First-principles data

| formula | space group | case | theory | result |
|---|---|---|---|---|
| Al₂PAs | R3m | biaxially strained by -2.4% in the (0001) plane | PET-MAD-S 1.6 (machine-learned potential) | lowest optical-branch frequency at the BZ center (negative for an imaginary mode) 89.08 cm-1 |
| Cu₂WS₄ | - | nanosheet, in-plane strain: +4%, biaxial | r2SCAN | computed minimum direct band gap 2.038 eV |